Task: estimate the r2SCAN result for V_O + F near the interface of a-Al₂O₃ on a-InGaZn₄O₇ (1.0 Å into the amorphous InGaZn4O7 from interface 1) (remark: one site in one model; shallow levels aren't counted).
Answer: stable charge q between the valence and conduction band edges of a-InGaZn₄O₇ 1 e

Q: What does HISS give for vacant O site near the boundary between non-crystalline HfO₂ and non-crystalline InGaZn₄O₇ (1.0 Å into the amorphous HfO2 from interface 1, at a site bonded to 2 Hf + 1 Zn) (remark: one site in one model; shallow levels aren't counted; the defect moves or rebonds away from this site; a lower structure may be missing)?
A: The stable charge q between the valence and conduction band edges of a-InGaZn₄O₇ is 2 e.